Task: estimate the r2SCAN+rVV10 result for Y₄Bi₂AsS (P2/m) (remark: metallic, and in good metals electrons carry most of the heat).
Answer: B/G 1.57, longitudinal speed of sound 4.45 km s⁻¹, transverse speed of sound 2.61 km s⁻¹, mean sound speed 2.89 km s⁻¹, Debye temperature 288 K and κ_min 0.60 W/m·K

Task: estimate the r2SCAN result for Sc4BSeS2 (I-4m2) (remark: metallic, and in good metals electrons carry most of the heat).
Answer: B/G 1.38, longitudinal speed of sound 7.02 km s⁻¹, transverse speed of sound 4.26 km s⁻¹, mean sound speed 4.71 km s⁻¹, Debye temperature 537 K and κ_min 1.3 W/m·K